First-principles data

Task: estimate the harmonic transition-state theory on optB88-vdW//rev-vdW-DF2 result for H2O2* → 2 OH* at an Rh(111) surface covered beforehand by 1.9 (EtCp) per square nanometre (1.57 nm² of surface per periodic cell) (remark: the same calculation in rev-vdW-DF2 missed its lab check on clean surfaces' barriers).
Answer: log₁₀ of the forward rate constant kf (s⁻¹) at 200 °C 13.0, log₁₀ of the forward rate constant kf (s⁻¹) at 300 °C 13.1, log₁₀ of the forward rate constant kf (s⁻¹) at 400 °C 13.1 and log10(k_rev/s⁻¹) at 300 °C, per site at unit coverages -11.2

Task: estimate the r2SCAN+rVV10 result for an F atom (bonded to 3 Pd of the surface; one of 2 alike) of reacted XeF2 (split into Xe (on Pd) and 2 × F (on Pd)) on clean Pd(111) (surface coverage 0.95 nm⁻²) (remark: other products may be lower).
Answer: shortest adsorbate–surface F–Pd distance 2.19 Å, length of the longest bond from fluorine to surface palladium 2.29 Å and z − z(top heavy atom of the adsorbate-free surface) 1.5 Å